Formula & Symmetry & System & Theory & Remark & Surface energy per unit area [J/m²] \\
\hline
B1 Ga3 N2 P2 (11$\bar{2}$0) & P3m1, No. 156 & d$_{slab}$ = 8.3 Å & PET-OMat-S (machine-learned potential) & - & 0.40 \\
Ga2 O1 Y4 (100) & I4/mmm, No. 139 & d$_{slab}$ = 6.7 Å & DFT (LDA) & doubtful: it includes the strain energy of another functional's geometry & 1.25 \\
EuOF & R-3m & (0001) surface, 6.4 Å film & DFT-r2SCAN & - & 1.05 \\
Br1 F6 K1 (11$\bar{2}$0) & R$\bar{3}$m, No. 166 & d$_{slab}$ = 7.7 Å & DFT-r2SCAN & - & 0.08 \\
Ir1 Ni1 Y2 (010) & Amm2, No. 38 & d$_{slab}$ = 5.8 Å & DFT-PBEsol & - & 1.65 \\
Hf1 Mg1 Pt2 Sr1 (100) & I$\bar{4}$m2, No. 119 & d$_{slab}$ = 4.3 Å & PET-OMAD-S (machine-learned potential) & - & 1.05 \\
Sc4ZrZn & P4/mmm & (110) surface, 6.8 Å film & vdW-DF-C09 & doubtful: it includes the strain energy of another functional's geometry & 1.59 \\
Cr2 N1 Rh1 (11$\bar{2}$0) & R3m, No. 160 & d$_{slab}$ = 5.4 Å & r2SCAN+rVV10 & doubtful & 3.00 \\